{"compound": "SrCaTe2", "space_group": "P4/mmm", "method": "PBEsol+D3", "volume [Å³ per atom]": 33.2}
{"compound": "ScSbS₂", "space_group": "C2/c", "method": "DFT-PBEsol", "volume [Å³ per atom]": 23.0}
{"compound": "Zr₃SSe₅", "space_group": "P3m1", "method": "r2SCAN+rVV10", "volume [Å³ per atom]": 25.1}
{"compound": "ordered Ir₃Si₀.₅Ge₀.₅", "space_group": "I4̄2m", "system": "+2.25% uniaxial strain along [001]", "method": "r2SCAN-L", "volume [Å³ per atom]": 14.4}